First-principles data

- α-gallium mononitride, iron interstitial defect, charge state +3, 5 unpaired electrons: HSE on-site spring constant k_min of iron in the most compliant direction 14.9 eV/Å², on-site force constant of Fe along the intermediate principal axis 20.1 eV/Å², on-site force constant of Fe along the stiffest direction 20.1 eV/Å²